Calculated properties

Task: estimate the r²SCAN+U result for CaV4O9 (P4/n) (remark: the magnetic order is undecided).
Answer: largest site-resolved magnetic moment 0.70 μB, saturation magnetization 0.00 T and min(E_non-FM) − E_FM -3 meV per magnetic atom

Task: estimate the r²SCAN+U result for orthorhombic Mo11Ta12PdO48 (Fmmm, #69).
Answer: largest site-resolved magnetic moment 1.74 μB, saturation magnetization 0.00 T and min(E_non-FM) − E_FM -50 meV per magnetic atom